Within r2SCAN+rVV10, the AsH3/amorphous SiO2 adsorption system, dried surface with strained, exposed silicon and 1.4 free OH per nm² (molecular adsorbate, areal density 0.69 nm⁻²) (remark: one small patch, and a learned potential made the glass; the surface is metastable, as it has a lower form) is found to have a net Bader charge on the adsorbate of 0.12 e and a vacuum level shift on adsorption of -0.71 eV.
an O vacancy near the interface of amorphous HfO2 on monolayer WS2 (at a depth of 5.2 Å in amorphous HfO2 from interface 1, 4-fold coordinated by Hf) was studied in HSE06+D3(BJ) (remark: one site in one model; one charge is only metastable; includes a wider rearrangement of the stack; not converged with the cell's size; a lower structure may be missing; this method missed its lab check; includes rebonding), where its mass-weighted displacement ΔQ between the charge states (+2/0) equals 42.1 amu^½ Å.
Within rev-vdW-DF2//r2SCAN+rVV10, the removal of one surface atom as H2O(g) on anatase TiO2(101) with 1.7 HCl per nm² adsorbed on the clean surface (cell area 1.16 nm²) (remark: not checked against measurements; an upper bound) is found to have a removal energy (at the easiest site found, with any ligands taken from the surface) of 1.81 eV.
Within CCSD(T)//ωB97X-D3(BJ), the gas-phase dissociative electron attachment e⁻ + MgH(OEt) → MgH⁻ + OEt (remark: not checked against measurements; a structure keeps a stray imaginary mode) is found to have a thermochemical threshold energy at 0 K of 3.41 eV.
Within r2SCAN meta-GGA, a Zn atom (bonded to 4 O; 3.70 Å from the defect) at an O vacancy holding two H (charge +2; as one H on metal and a hydroxyl; the missing O was bonded to 2 In and 1 Zn; nearest metals In at 2.0 Å, Zn at 2.5 Å, Zn at 2.8 Å, Zn at 3.7 Å and Ga at 4.0 Å) in low-density amorphous structure of InGaZnO4 at 4.75 grams per cubic centimetre (remark: not checked against measurements; a learned potential made the glass; includes a lasting rearrangement of the glass; without the cell's charged background, about 0.2 eV higher per unit of positive charge; with the core hole its sign may differ) is found to have an initial-state Zn 1s binding-energy shift (relative to its element's mean in the defect-free film) of 0.17 eV and an initial-state Zn 1s binding-energy shift (relative to the same atom without the defect) of 0.09 eV.
Within RPBE on rescaled rev-vdW-DF2 geometries, outward F diffusion at IrAl(110) (Al/Ir termination) (2.0 F nm⁻², initial state: lowest-energy site 2.15–4.3 Å deep, final state: lowest-energy site ≤ 2.15 Å deep) (remark: not checked against measurements) is found to have an overall barrier (without zero-point energy) of 0.02 eV.
Within transition-state theory on optB88-vdW//r2SCAN+rVV10, the reaction Ru(EtCp)(NC4H4) → Ru(EtCp)* + NC4H4* (Ru(EtCp)(NC4H4) = (ethylcyclopentadienyl)(pyrrolyl)ruthenium) on Ru (0001), bare (A = 1.01 nm², P = 10 Pa) (remark: r2SCAN+rVV10 missed its lab check on sticking probabilities; a higher saddle may lie on the way; crowded by its periodic images; the adsorbed molecule has a nearly broken bond; the product can fall back, so it assumes a further step that takes 1 s) is found to have a log10 of the net rate per site in s⁻¹, ignoring competing reactions (150 °C) of -3.0, a log10 of the net rate per site in s⁻¹, ignoring competing reactions (250 °C) of -2.2, a log10 of the net rate per site in s⁻¹, ignoring competing reactions (350 °C) of -1.6 and a log10 of the net rate per site in s⁻¹, ignoring competing reactions (450 °C) of -1.2.
The complex formed by C substituting for O and C substituting for O (CO–CO) in ferroelectric orthorhombic HfO2 (most stable configuration of each charge state) was studied in HSE06 hybrid DFT (remark: not checked against measurements), where its lowest principal value of the elastic dipole (positive if it expands the crystal) (charge 0) equals -5.3 eV, its middle principal value of the elastic dipole (positive if it expands the crystal) (charge 0) equals 10.6 eV and its highest principal value of the elastic dipole (positive if it expands the crystal) (charge 0) equals 23.4 eV.